DFT results

Within hybrid DFT (HSE06), rock-salt KCl is found to have a calculated VBM–CBM gap of 6.60 eV. As measured, it has a band gap of 8.7 eV.
K$_{2}$TiS$_{3}$ (Cmcm) was studied in DD-r2SCANH, where its calculated VBM–CBM gap equals 2.68 eV.